Compound  System  Theory  Remark  log10 of the frequency factor for reaction of the adsorbed molecule in s⁻¹ at 250 °C  log10 of the rate constant from the adsorbed state in s⁻¹ at 250 °C
a-HfO₂ (6.7 OH/nm²)  reaction C8H11O2Si* + H2O → C8H12O3Si + H* at a full inhibitor layer of trimethoxy(phenyl)silane (bound by SiPh(OMe)3 + H* → SiC8H11O2* + CH4O; 2.5 per nm²), surface cell area 1.19 nm², p = 10 Pa  transition-state theory on r2SCAN+rVV10  this method missed its lab check on layers' densities and losses; a higher saddle may lie on the way; one patch of a glass that a learned potential made; with estimated vibrations  15.3  -0.4